Simulation summary

[HISS] MgPdGa, film, in (10-10) orientation,, approximately 8 Å thick, indexed in the ordered unit cell, with Al on the outermost Ga sites: work function = 4.29 eV
[PBEsol] Ti2MoAl, film, in (110) orientation,, thickness ≈ 14 Å: work function = 4.61 eV
[PBEsol] Hf3Zr2CN4 (I4/mmm), (110) facet, thickness t = 4.5 Å: work function = 2.86 eV
[PBEsol] In2SbSe (P4/mmm), (110) surface, 14.8 Å film: work function = 4.36 eV
[HSE06] Sr2Zn3 (Cmce), (110) facet, thickness t = 5.0 Å: work function = 2.39 eV
[HSE06] L21 ScPd2Ga, (110) facet, thickness t = 11.1 Å: work function = 3.98 eV
[PBEsol] Ca3RhIn3Ge2 (P-62m), (10-10) facet, thickness t = 19.0 Å: work function = 3.26 eV
[PBEsol] FePt3Ni4 (Immm), (010) facet, thickness t = 3.7 Å: work function = 5.33 eV